According to HSEsol, a (100) thin film of GeK2MgSe4 (roughly 12 angstroms thick, using the ordered phase's crystallographic axes) has a calculated bandgap energy of 3.03 eV.

According to r2SCAN, I6Rb2Re (Fm-3m) (remark: not the ground state) has an E_form of -1.00 eV atom⁻¹.

According to r2SCAN+SOC, the AgCaGe2(010) surface (P2_1/m) (film 4.2 angstroms in thickness) has an electronic density of states near the Fermi level (within about 0.2 eV) of 0.693 states/eV per atom.

According to HSE06, Au replacing In in InBi (indium bismuthide) (P4/nmm) (1 in every 16 substituted) has an electronic density of states near the Fermi level (within about 0.4 eV) of 0.317 states/eV per atom.